DFT results

Q: What does r2SCAN give for SrAg2AlSi [Imm2]?
A: The computed band gap is 0.00 eV.

Q: What does HSE06 give for CaLaAl3O7 [No. 4]?
A: The computed band gap is 6.00 eV.

Q: What does HSE06 give for Cm(NO3)(SO4)·3H2O [No. 11]?
A: The computed band gap is 5.09 eV.

Q: What does HSE06 give for KLa2NbO6 [No. 12]?
A: The computed band gap is 5.27 eV.

Q: What does HSE06 give for Ni2Ge [No. 129]?
A: The computed band gap is 0.00 eV.

Q: What does HSE06 give for C22H14O [No. 2]?
A: The computed band gap is 3.22 eV.

Task: estimate the HSE06 result for PbCuCoF6 [C2/c].
Answer: computed band gap 3.39 eV

Q: What does HSE06 give for ordered Ga0.5Al0.5BO3 [No. 148]?
A: The computed band gap is 7.06 eV.

Q: What does HSE06 give for Ca3Y4Se8 [No. 12]?
A: The computed band gap is 0.00 eV.

Task: estimate the HSE06 result for PbNb(PO4)2 [C2/m].
Answer: computed band gap 2.27 eV

Task: estimate the r2SCAN result for Ag5Ge [No. 65].
Answer: computed band gap 0.00 eV

Q: What does HSE06 give for Rb2KIrO6 [Fm-3m]?
A: The computed band gap is 1.45 eV.